{"compound": "RbNaO", "space_group": "R-3m", "method": "PET-OMat-S (machine-learned potential)", "bulk modulus [GPa]": 16}
{"compound": "Cd1 Cu1 La2", "space_group": "P4/mmm", "system": "lattice parameters set to La2AgCu values", "method": "DFT-r2SCAN", "resistivity times mean free path, ρλ (in the basal plane) [10⁻¹⁶ Ω m²]": 13.85, "resistivity times mean free path, ρλ (along c) [10⁻¹⁶ Ω m²]": 14.47}